Computed values

1. MoGdRa2O6 (space group I4/mmm): hybrid DFT (HSE06) calculated least direct gap 1.17 eV
2. TiU3Li4S8 (space group R-3m): DFT (r2SCAN) nearest neighbours (Ti–S) 2.63 Å, nearest neighbours (Li–S) 2.68 Å, nearest neighbours (U–S) 2.75 Å
3. RhNiTa2 (space group P4mm): DFT (r2SCAN) reflectance (450 nm) 60 %, reflectance (550 nm) 53 %, reflectance (633 nm) 56 %, reflectance (650 nm) 56 %
4. Y4PdS2 (space group Cmcm): DFT (r2SCAN) mean Bader charge (Y) 1.53 e, mean Bader charge (Pd) -2.67 e, mean Bader charge (S) -1.72 e
5. AlZnTi6 (space group P4/mmm): DFT (r2SCAN) width of hyperbolic range 0.00 eV, mean interband ε2 from 800 to 2500 nm 48
6. Ba2RhCuSb2 (space group P-6m2): r2SCAN+rVV10 field gradient Vzz (Cu) 7.63 ×10²¹ V/m², field gradient's asymmetry (Cu) 0.00, quadrupole coupling size (Cu) 40.6 MHz, highest NQR line (Cu) 20.3 MHz
7. In6CuNiBa2 (space group R-3m): DFT (r2SCAN) mean Bader charge (Ba) 1.18 e, mean Bader charge (Ni) -0.51 e, mean Bader charge (Cu) -0.39 e, mean Bader charge (In) -0.25 e
8. Cu2RbI3 (space group Pnma): r2SCAN+rVV10 calculated least direct gap with spin-orbit coupling 2.56 eV
9. Cu9YCa2 (space group R-3m): DFT (r2SCAN) resistivity times mean free path along worst axis 15.9 ×10⁻¹⁶ Ω m²
10. Nb2Pd9Te (space group P4/mmm): DFT (r2SCAN) permittivity at 633 nm (ε1) 5.3, permittivity at 633 nm (ε2) 33
11. Na4InRh3O8 (space group R-3m): DFT (r2SCAN) mean Bader basin volume (Na) 7.6 Å³, mean Bader basin volume (In) 11.5 Å³, mean Bader basin volume (Rh) 12.5 Å³, mean Bader basin volume (O) 12.3 Å³
12. GaZn3Ir4 (space group I4/mmm): DFT (r2SCAN) resistivity times mean free path along worst axis 9.62 ×10⁻¹⁶ Ω m²
13. La2Fe2O7 (space group Fd-3m): r2SCAN+U interband ε2 (3 eV) 5.8, interband ε2 (5 eV) 2.2
14. NiZnAgF6 (space group C2/c): r2SCAN+U gap slope with pressure -31.0 meV/GPa, calculated gap slope with log volume 2.28 eV, calculated least direct gap slope with log volume 2.40 eV, log moment slope with log volume 0.02, hydrostatic bulk modulus 73.5 GPa
15. SrNiPtAl5 (space group Imm2): DFT (r2SCAN) reflectance (450 nm) 54 %, reflectance (550 nm) 51 %, reflectance (633 nm) 54 %, reflectance (650 nm) 55 %
16. Al2RuMn (space group P4/mmm): DFT (r2SCAN) elastic constant (C11) 260 GPa, elastic constant (C12) 102 GPa, elastic constant (C13) 93.2 GPa, elastic constant (C33) 254 GPa, elastic constant (C44) 123 GPa, elastic constant (C66) 147 GPa